Task: estimate the PBEsol result for the (100) surface of MgYSn2 [I4/mmm] (9.0 Å film).
Answer: work function 3.45 eV

Task: estimate the MS-PBEl result for a (101) slab of TaSn₂ [No. 140] (t_film = 6.5 Å) (remark: doubtful: the cells may differ in a second way, such as a distortion that only some of them made, so their differences needn't come from the stated change).
Answer: density of states within about 0.2 eV of the Fermi level 0.678 states/eV per atom

Task: estimate the PBEsol result for a film with its surfaces parallel to the (100) planes of Ti₂Nb₃Ru₅ (t_film ≈ 13 Å, surface ∥ parent {211}_cubic, outermost Ru → Al).
Answer: mean distance to the nearest neighbour 2.569 Å, height between the outermost atoms 11.92 Å and distance from a replaced site to the nearest atom of the rest of the film 2.667 Å

Q: What does optB88-vdW give for a (010) slab of LuO₂ [No. 12] (t_film = 5.3 Å) (remark: doubtful: it includes the strain energy of another functional's geometry)?
A: The surface energy is 1.78 J/m².